Simulation summary

amorphous In-Ga-Zn oxide (In:Ga:Zn = 3:1:1), O atom (neighbours In at 2.16 Å (which has 6 O), In at 2.16 Å (4 O), In at 2.19 Å (5 O), In at 2.34 Å (6 O); 3.25 Å from the defect) at an O vacancy (charge +1; the missing O was bonded to 1 In and 3 Zn; nearest metals In at 2.1 Å, Zn at 2.2 Å, Zn at 2.5 Å, Zn at 2.7 Å and Zn at 3.3 Å) / HSE06 on r2SCAN geometries (remark: not checked against measurements; a learned potential made the glass; it may ionize in a larger cell; this form is never the stable one in HSE06) / isotropic ¹⁷O hyperfine coupling -79.7 MHz / principal ¹⁷O hyperfine value (smallest in size) -72.2 MHz / principal ¹⁷O hyperfine value (middle in size) -72.7 MHz / principal ¹⁷O hyperfine value (largest in size) -94.3 MHz
amorphous Ga-Zn mixed oxide with a molar Ga-to-Zn ratio of 1:2, O atom (neighbours Ga at 1.86 Å (which has 3 O), Zn at 1.94 Å (4 O), Zn at 1.95 Å (4 O); 3.47 Å from the defect) at an O vacancy holding one H (charge 0; as H on metal; the missing O was bonded to 1 Ga and 2 Zn; nearest metals Zn at 1.4 Å, Zn at 2.0 Å, Ga at 2.6 Å, Ga at 3.2 Å and Zn at 3.5 Å) / HSE06 on r2SCAN geometries (remark: not checked against measurements; a learned potential made the glass; this form is never the stable one in HSE06) / isotropic ¹⁷O hyperfine coupling -47.4 MHz / principal ¹⁷O hyperfine value (smallest in size) -31.7 MHz / principal ¹⁷O hyperfine value (middle in size) -32.2 MHz / principal ¹⁷O hyperfine value (largest in size) -78.2 MHz
amorphous Ga-Zn mixed oxide with a molar Ga-to-Zn ratio of 1:1, O atom (neighbours Zn at 1.89 Å (which has 3 O), Ga at 1.92 Å (4 O), Zn at 2.07 Å (4 O); 2.4 Å from the defect) at an O vacancy (charge +1; the missing O was bonded to 1 Ga and 2 Zn; nearest metals Zn at 1.7 Å, Ga at 1.9 Å, Zn at 2.1 Å, Ga at 3.1 Å and Ga at 3.4 Å) / HSE06 on r2SCAN geometries (remark: not checked against measurements; a learned potential made the glass; this form is never the stable one in HSE06) / isotropic ¹⁷O hyperfine coupling -38.1 MHz / principal ¹⁷O hyperfine value (smallest in size) -30.8 MHz / principal ¹⁷O hyperfine value (middle in size) -31.0 MHz / principal ¹⁷O hyperfine value (largest in size) -52.6 MHz
Ga$_2$O$_3$ in the amorphous phase, O atom (neighbours Ga at 1.88 Å (which has 5 O), Ga at 1.91 Å (6 O), Ga at 1.94 Å (4 O); 2.69 Å from the defect) at an O vacancy (charge +1; the missing O was bonded to 3 Ga; nearest metals Ga at 1.7 Å, Ga at 1.7 Å, Ga at 2.5 Å, Ga at 3.1 Å and Ga at 3.1 Å) / r²SCAN (remark: not checked against measurements; a learned potential made the glass; this form is never the stable one in HSE06) / isotropic ¹⁷O hyperfine coupling -111 MHz / principal ¹⁷O hyperfine value (smallest in size) -92.0 MHz / principal ¹⁷O hyperfine value (middle in size) -93.0 MHz / principal ¹⁷O hyperfine value (largest in size) -148 MHz
amorphous In-Ga-Zn oxide (In:Ga:Zn = 5:1:6), O atom (neighbours Zn at 1.86 Å (which has 4 O), Zn at 1.89 Å (4 O), In at 2.05 Å (3 O); 3.53 Å from the defect) at an O vacancy (charge +1; the missing O was bonded to 2 In and 2 Zn; nearest metals In at 2.0 Å, Zn at 2.1 Å, In at 2.2 Å, Zn at 2.6 Å and Ga at 3.6 Å) / HSE06 on r2SCAN geometries (remark: not checked against measurements; a learned potential made the glass; this form is never the stable one in HSE06) / isotropic ¹⁷O hyperfine coupling -22.0 MHz / principal ¹⁷O hyperfine value (smallest in size) -12.4 MHz / principal ¹⁷O hyperfine value (middle in size) -12.7 MHz / principal ¹⁷O hyperfine value (largest in size) -40.7 MHz
amorphous mixed oxide of indium, gallium and zinc in the atomic proportions 1:3:6, O atom (neighbours Ga at 1.85 Å (which has 4 O), Zn at 1.89 Å (2 O), Zn at 1.90 Å (4 O); 3.25 Å from the defect) at an O vacancy holding one H (charge 0; as H on metal; the missing O was bonded to 1 Ga and 3 Zn; nearest metals Zn at 1.6 Å, Zn at 1.7 Å, Zn at 1.8 Å, Zn at 3.5 Å and Zn at 3.5 Å) / HSE06 on r2SCAN geometries (remark: not checked against measurements; a learned potential made the glass; this form is never the stable one in HSE06) / isotropic ¹⁷O hyperfine coupling -50.0 MHz / principal ¹⁷O hyperfine value (smallest in size) -41.2 MHz / principal ¹⁷O hyperfine value (middle in size) -42.0 MHz / principal ¹⁷O hyperfine value (largest in size) -66.8 MHz
amorphous mixed oxide of indium, gallium and zinc in the atomic proportions 1:3:2, O atom (neighbours Ga at 1.84 Å (which has 5 O), Zn at 1.93 Å (4 O), Zn at 1.96 Å (4 O); 2.49 Å from the defect) at interstitial H (charge 0; as H on metal; nearest metals Zn at 1.8 Å, Ga at 1.9 Å, Ga at 2.8 Å, Ga at 2.8 Å and Zn at 3.1 Å) / LAK on r2SCAN geometries (remark: a learned potential made the glass; this form is never the stable one in HSE06) / isotropic ¹⁷O hyperfine coupling -16.3 MHz / principal ¹⁷O hyperfine value (smallest in size) 4.5 MHz / principal ¹⁷O hyperfine value (middle in size) 5.2 MHz / principal ¹⁷O hyperfine value (largest in size) -58.8 MHz
InGaZnO$_4$ in the amorphous phase, O atom (neighbours Zn at 1.87 Å (which has 4 O), In at 2.08 Å (5 O), In at 2.16 Å (6 O), Zn at 2.32 Å (4 O); 2.36 Å from the defect) at an O vacancy holding two H (charge +1; as two H on metals; the missing O was bonded to 2 In, 1 Ga and 1 Zn; nearest metals Ga at 2.1 Å, In at 2.2 Å, Zn at 2.3 Å, In at 2.5 Å and Zn at 3.2 Å) / LAK on r2SCAN geometries (remark: a learned potential made the glass; the structure isn't a minimum in HSE06; this form is never the stable one in HSE06) / isotropic ¹⁷O hyperfine coupling -57.0 MHz / principal ¹⁷O hyperfine value (smallest in size) -27.0 MHz / principal ¹⁷O hyperfine value (middle in size) -28.0 MHz / principal ¹⁷O hyperfine value (largest in size) -116 MHz
amorphous mixed oxide of indium, gallium and zinc in the atomic proportions 1:2:1, O atom (neighbours Ga at 1.87 Å (which has 3 O), Zn at 1.96 Å (4 O), Zn at 2.08 Å (4 O), In at 2.18 Å (6 O); 2.85 Å from the defect) at an O vacancy (charge +1; the missing O was bonded to 3 Ga; nearest metals Ga at 1.8 Å, Ga at 1.9 Å, Ga at 2.1 Å, Zn at 2.7 Å and Ga at 3.6 Å) / r²SCAN (remark: not checked against measurements; a learned potential made the glass; this form is never the stable one in HSE06) / isotropic ¹⁷O hyperfine coupling -59.0 MHz / principal ¹⁷O hyperfine value (smallest in size) -47.6 MHz / principal ¹⁷O hyperfine value (middle in size) -47.8 MHz / principal ¹⁷O hyperfine value (largest in size) -81.8 MHz
amorphous mixed oxide of indium, gallium and zinc in the atomic proportions 2:3:1, O atom (neighbours In at 2.11 Å (which has 5 O), Ga at 2.14 Å (5 O), In at 2.20 Å (6 O), In at 2.36 Å (4 O); 3.3 Å from the defect) at an O vacancy holding one H (charge 0; as H on metal; the missing O was bonded to 1 In and 2 Ga; nearest metals In at 1.8 Å, Ga at 1.9 Å, Ga at 2.4 Å, Zn at 2.8 Å and In at 3.0 Å) / r²SCAN (remark: not checked against measurements; a learned potential made the glass; this form is never the stable one in HSE06) / isotropic ¹⁷O hyperfine coupling -70.0 MHz / principal ¹⁷O hyperfine value (smallest in size) -57.5 MHz / principal ¹⁷O hyperfine value (middle in size) -57.8 MHz / principal ¹⁷O hyperfine value (largest in size) -94.8 MHz
amorphous In-Ga mixed oxide with a molar In-to-Ga ratio of 1:2, O atom (neighbours Ga at 1.89 Å (which has 4 O), Ga at 1.95 Å (3 O), In at 2.16 Å (5 O), In at 2.28 Å (7 O); 3.01 Å from the defect) at an O vacancy holding one H (charge 0; as H on metal; the missing O was bonded to 2 Ga; nearest metals Ga at 1.6 Å, Ga at 1.9 Å, Ga at 2.6 Å, In at 3.2 Å and Ga at 3.5 Å) / HSE06 on r2SCAN geometries (remark: not checked against measurements; a learned potential made the glass; it may ionize in a larger cell; this form is never the stable one in HSE06) / isotropic ¹⁷O hyperfine coupling -69.6 MHz / principal ¹⁷O hyperfine value (smallest in size) -63.1 MHz / principal ¹⁷O hyperfine value (middle in size) -63.3 MHz / principal ¹⁷O hyperfine value (largest in size) -82.5 MHz
amorphous mixed oxide of indium, gallium and zinc in the atomic proportions 1:1:2, O atom (neighbours Ga at 1.83 Å (which has 3 O), Ga at 1.84 Å (4 O), Zn at 2.05 Å (4 O); 3.64 Å from the defect) at an O vacancy (charge +1; the missing O was bonded to 1 In, 1 Ga and 2 Zn; nearest metals Zn at 2.2 Å, Ga at 2.3 Å, In at 2.5 Å, Zn at 2.7 Å and Zn at 2.9 Å) / HSE06 on r2SCAN geometries (remark: not checked against measurements; a learned potential made the glass; this form is never the stable one in HSE06) / isotropic ¹⁷O hyperfine coupling -62.5 MHz / principal ¹⁷O hyperfine value (smallest in size) -45.5 MHz / principal ¹⁷O hyperfine value (middle in size) -46.0 MHz / principal ¹⁷O hyperfine value (largest in size) -96.0 MHz
amorphous mixed oxide of indium, gallium and zinc in the atomic proportions 4:1:1, O atom (neighbours Ga at 1.87 Å (which has 3 O), Zn at 2.00 Å (4 O), Ga at 2.03 Å (5 O), In at 2.25 Å (5 O); 2.85 Å from the defect) at an O vacancy (charge +1; the missing O was bonded to 1 In, 1 Ga and 2 Zn; nearest metals Ga at 1.8 Å, In at 2.3 Å, Zn at 2.3 Å, Zn at 2.5 Å and Zn at 3.4 Å) / LAK on r2SCAN geometries (remark: not checked against measurements; a learned potential made the glass; it may ionize in a larger cell; this form is never the stable one in HSE06) / isotropic ¹⁷O hyperfine coupling -48.2 MHz / principal ¹⁷O hyperfine value (smallest in size) -38.4 MHz / principal ¹⁷O hyperfine value (middle in size) -38.6 MHz / principal ¹⁷O hyperfine value (largest in size) -67.5 MHz
amorphous mixed oxide of indium, gallium and zinc in the atomic proportions 3:1:2, O atom (neighbours Ga at 1.80 Å (which has 3 O), Zn at 1.98 Å (4 O), In at 2.13 Å (6 O); 2.23 Å from the defect) at an O vacancy (charge +1; the missing O was bonded to 2 In and 1 Ga; nearest metals Ga at 1.7 Å, In at 2.2 Å, In at 2.4 Å, Ga at 3.2 Å and Zn at 3.4 Å) / HSE06 on r2SCAN geometries (remark: not checked against measurements; a learned potential made the glass; it may ionize in a larger cell; this form is never the stable one in HSE06) / isotropic ¹⁷O hyperfine coupling -38.1 MHz / principal ¹⁷O hyperfine value (smallest in size) -27.1 MHz / principal ¹⁷O hyperfine value (middle in size) -27.4 MHz / principal ¹⁷O hyperfine value (largest in size) -59.7 MHz
amorphous mixed oxide of indium, gallium and zinc in the atomic proportions 1:4:1, O atom (neighbours Ga at 1.88 Å (which has 4 O), Ga at 1.88 Å (4 O), In at 2.16 Å (5 O); 2.19 Å from the defect) at an O vacancy (charge +1; the missing O was bonded to 1 In and 2 Ga; nearest metals Ga at 1.8 Å, Ga at 1.9 Å, In at 2.2 Å, Ga at 3.0 Å and Ga at 3.2 Å) / LAK on r2SCAN geometries (remark: not checked against measurements; a learned potential made the glass; this form is never the stable one in HSE06) / isotropic ¹⁷O hyperfine coupling -71.0 MHz / principal ¹⁷O hyperfine value (smallest in size) -52.0 MHz / principal ¹⁷O hyperfine value (middle in size) -53.0 MHz / principal ¹⁷O hyperfine value (largest in size) -108 MHz
amorphous In-Zn mixed oxide with a molar In-to-Zn ratio of 1:3, O atom (neighbours Zn at 1.94 Å (which has 3 O), Zn at 1.94 Å (4 O), Zn at 2.01 Å (5 O), Zn at 2.18 Å (5 O); 2.71 Å from the defect) at an O vacancy holding two H (charge +1; as two H on metals; the missing O was bonded to 1 In and 3 Zn; nearest metals Zn at 1.9 Å, Zn at 2.1 Å, Zn at 2.2 Å, In at 2.4 Å and Zn at 3.0 Å) / r²SCAN (remark: a learned potential made the glass; the structure isn't a minimum in HSE06; this form is never the stable one in HSE06) / isotropic ¹⁷O hyperfine coupling -8.0 MHz / principal ¹⁷O hyperfine value (smallest in size) 4.1 MHz / principal ¹⁷O hyperfine value (middle in size) 4.4 MHz / principal ¹⁷O hyperfine value (largest in size) -32.4 MHz
amorphous mixed oxide of indium, gallium and zinc in the atomic proportions 3:2:1, O atom (neighbours Zn at 2.06 Å (which has 5 O), In at 2.12 Å (4 O), In at 2.19 Å (5 O), In at 2.26 Å (6 O); 2.67 Å from the defect) at an O vacancy (charge +1; the missing O was bonded to 3 In; nearest metals In at 2.1 Å, In at 2.2 Å, In at 2.3 Å, Ga at 3.0 Å and Ga at 3.4 Å) / LAK on r2SCAN geometries (remark: not checked against measurements; a learned potential made the glass; it may ionize in a larger cell; this form is never the stable one in HSE06) / isotropic ¹⁷O hyperfine coupling -52.7 MHz / principal ¹⁷O hyperfine value (smallest in size) -41.2 MHz / principal ¹⁷O hyperfine value (middle in size) -41.7 MHz / principal ¹⁷O hyperfine value (largest in size) -75.2 MHz
amorphous mixed oxide of indium, gallium and zinc in the atomic proportions 10:1:1, O atom (neighbours In at 2.14 Å (which has 6 O), Zn at 2.15 Å (5 O), In at 2.17 Å (6 O), In at 2.18 Å (4 O); 2.97 Å from the defect) at an O vacancy holding one H (charge 0; as H on metal; the missing O was bonded to 4 In; nearest metals In at 1.9 Å, In at 2.3 Å, Zn at 2.6 Å, In at 2.8 Å and In at 2.9 Å) / LAK on r2SCAN geometries (remark: not checked against measurements; a learned potential made the glass; it may ionize in a larger cell; this form is never the stable one in HSE06) / isotropic ¹⁷O hyperfine coupling -46.6 MHz / principal ¹⁷O hyperfine value (smallest in size) -35.3 MHz / principal ¹⁷O hyperfine value (middle in size) -35.6 MHz / principal ¹⁷O hyperfine value (largest in size) -68.7 MHz
amorphous Ga-Zn mixed oxide with a molar Ga-to-Zn ratio of 5:1, O atom (neighbours Ga at 1.84 Å (which has 4 O), Ga at 1.85 Å (4 O), Ga at 1.93 Å (3 O); 3.67 Å from the defect) at an O vacancy (charge +1; the missing O was bonded to 3 Ga; nearest metals Ga at 1.8 Å, Ga at 2.1 Å, Ga at 2.6 Å, Ga at 3.1 Å and Ga at 3.1 Å) / HSE06 on r2SCAN geometries (remark: not checked against measurements; a learned potential made the glass; this form is never the stable one in HSE06) / isotropic ¹⁷O hyperfine coupling -60.4 MHz / principal ¹⁷O hyperfine value (smallest in size) -52.4 MHz / principal ¹⁷O hyperfine value (middle in size) -52.6 MHz / principal ¹⁷O hyperfine value (largest in size) -76.3 MHz
amorphous mixed oxide of indium, gallium and zinc in the atomic proportions 2:1:2, O atom (neighbours Zn at 1.92 Å (which has 5 O), In at 2.01 Å (4 O), In at 2.02 Å (5 O); 3.02 Å from the defect) at an O vacancy (charge +1; the missing O was bonded to 2 In and 1 Zn; nearest metals In at 2.0 Å, In at 2.1 Å, Zn at 2.3 Å, Zn at 2.9 Å and Ga at 3.6 Å) / r²SCAN (remark: not checked against measurements; a learned potential made the glass; it may ionize in a larger cell; this form is never the stable one in HSE06) / isotropic ¹⁷O hyperfine coupling -39.4 MHz / principal ¹⁷O hyperfine value (smallest in size) -32.6 MHz / principal ¹⁷O hyperfine value (middle in size) -32.8 MHz / principal ¹⁷O hyperfine value (largest in size) -52.8 MHz
amorphous In-Ga mixed oxide with a molar In-to-Ga ratio of 3:1, O atom (neighbours Ga at 1.90 Å (which has 3 O), In at 2.14 Å (5 O), In at 2.23 Å (6 O), In at 2.49 Å (6 O); 2.81 Å from the defect) at an O vacancy (charge +1; the missing O was bonded to 2 In and 1 Ga; nearest metals Ga at 2.0 Å, In at 2.3 Å, In at 2.4 Å, Ga at 2.9 Å and In at 3.5 Å) / r²SCAN (remark: not checked against measurements; a learned potential made the glass; it may ionize in a larger cell; this form is never the stable one in HSE06) / isotropic ¹⁷O hyperfine coupling -66.9 MHz / principal ¹⁷O hyperfine value (smallest in size) -61.2 MHz / principal ¹⁷O hyperfine value (middle in size) -61.5 MHz / principal ¹⁷O hyperfine value (largest in size) -77.9 MHz
amorphous mixed oxide of indium, gallium and zinc in the atomic proportions 5:1:3, O atom (neighbours Ga at 1.80 Å (which has 4 O), In at 2.13 Å (5 O), In at 2.15 Å (5 O); 3.21 Å from the defect) at an O vacancy (charge +1; the missing O was bonded to 3 In and 1 Zn; nearest metals Zn at 1.8 Å, In at 2.1 Å, In at 2.2 Å, In at 2.8 Å and Zn at 3.0 Å) / LAK on r2SCAN geometries (remark: not checked against measurements; a learned potential made the glass; it may ionize in a larger cell; this form is never the stable one in HSE06) / isotropic ¹⁷O hyperfine coupling -63.0 MHz / principal ¹⁷O hyperfine value (smallest in size) -57.3 MHz / principal ¹⁷O hyperfine value (middle in size) -57.6 MHz / principal ¹⁷O hyperfine value (largest in size) -74.3 MHz
amorphous mixed oxide of indium, gallium and zinc in the atomic proportions 2:1:1, O atom (neighbours Ga at 1.89 Å (which has 4 O), Zn at 1.90 Å (3 O), Ga at 1.93 Å (4 O); 2.42 Å from the defect) at an O vacancy (charge +1; the missing O was bonded to 1 In, 2 Ga and 1 Zn; nearest metals Ga at 1.8 Å, Ga at 1.9 Å, In at 2.2 Å, Zn at 2.2 Å and In at 3.7 Å) / r²SCAN (remark: not checked against measurements; a learned potential made the glass; this form is never the stable one in HSE06) / isotropic ¹⁷O hyperfine coupling -59.2 MHz / principal ¹⁷O hyperfine value (smallest in size) -50.9 MHz / principal ¹⁷O hyperfine value (middle in size) -50.9 MHz / principal ¹⁷O hyperfine value (largest in size) -75.7 MHz
amorphous In-Zn mixed oxide with a molar In-to-Zn ratio of 1:1, O atom (neighbours Zn at 1.98 Å (which has 4 O), In at 2.10 Å (6 O), In at 2.13 Å (6 O), In at 2.51 Å (6 O); H at 2.16 Å; 2.16 Å from the defect) at interstitial H (charge 0; as H on metal; nearest metals Zn at 1.7 Å, In at 2.2 Å, Zn at 2.3 Å, In at 2.6 Å and Zn at 2.9 Å) / HSE06 on r2SCAN geometries (remark: a learned potential made the glass; the structure isn't a minimum in HSE06; this form is never the stable one in HSE06) / isotropic ¹⁷O hyperfine coupling -26.9 MHz / principal ¹⁷O hyperfine value (smallest in size) -2.1 MHz / principal ¹⁷O hyperfine value (middle in size) -2.2 MHz / principal ¹⁷O hyperfine value (largest in size) -76.4 MHz